Calculated properties

r²SCAN gives cubic Ti-Mo-Al compound TiMo₂Al in Fm3̄m, #225 an atomic volume of 15.4 A^3/atom.